First-principles data

ordered Ge0.25Si0.75O2 [Cmmm] (under uniaxial strain of -2.25% in the [010] direction) was studied in rigid-ion Morse (force field), where its strain energy per atom equals 6.333 meV/atom and its σ_uniaxial (tensile > 0) equals -10.76 GPa.
Within WC, ordered Hf0.75Zr0.25 [Pmm2] (biaxially strained by -2.4% in the (010) plane) is found to have a calculated electronic band gap of 0.0 eV.